First-principles data

Calculations on ordered Al0.25In0.75O (Amm2, orthorhombic) with RPA@r²SCAN yield a mixing energy relative to InO and AlO in the I4/mmm structure of -19.84 meV per atom.